| Formula | Case | Theory | Remark | Result |
|---|---|---|---|---|
| Pb interstitial in carbon-doped oxide (SiCOH) with CH3:Si = 2:3 | charge 0, mean over cells' lowest sites | r2SCAN+rVV10 on r2SCAN geometries | not checked against measurements; the glass is a bond-switching model | solution energy (against bulk Pb) 2.19 eV; solution energy (against a free Pb atom) -0.90 eV |
| glassy SiO2 of low density | one He atom, at one cell's lowest site, centred 3.04 Å from the nearest atom of the undisturbed glass, closest contact He to O 3.04 Å | r2SCAN on r2SCAN+rVV10 geometries | not checked against measurements; the glass is a bond-switching model | solution energy (from the free gas, negative if bound) 0.00 eV |